Computed values

## TiPtS2Se2 (space group P2/m)
HSEsol results
calculated band gap: 0.79 eV

## 1T-HfSe2 (space group P-3m1)
DFT-HSE06 results
calculated band gap: 0.92 eV
experiment: band gap = 1.1 eV

## rhombohedral BeMg₃Hg₃Se₇ (space group R3m, No. 160), on the lattice of BeMg3Hg3S7
PBEsol+D3(BJ) results
mean electron mass: 0.09 m_e

## gallium monoarsenide (GaAs), -2% biaxial strain in the (001) plane
DFT (LDA) results
mean electron mass: 0.04 m_e
experiment: unstrained GaAs (zincblende, F-43m): electron mass = 0.068 m_e